Calculations on monoclinic Mn3IrRhSe8 (Cm) with MACE-MPA-0 (machine-learned potential) (remark: not the ground state) yield a volume per atom of 22.4 Å³/atom.
Calculations on a neutral Pd vacancy in La2Pd2Au3 (C2/m) (28-atom cell) with vdW-DF2 yield an electronic density of states near the Fermi level (within about 0.4 eV) of 0.525 states/eV per atom.